DFT results

At the r²SCAN level, tetragonal Ti₃Zn₂ [No. 139] shows a μ_0M_s of 0.097 T and a spin polarization at the Fermi level of -14 %.
According to r²SCAN, double perovskite Ba₂CaReO₆ [No. 225] has a μ_0M_s of 0.079 T and a spin polarization at the Fermi level of 99 %.
According to r2SCAN+rVV10, monoclinic RbMnNpS₄ [No. 11] has a μ_0M_s of 0.47 T and a spin polarization at the Fermi level of 100 %.
At the r²SCAN level, trigonal PbCrTcO₆ [No. 149] shows a μ_0M_s of 0.30 T.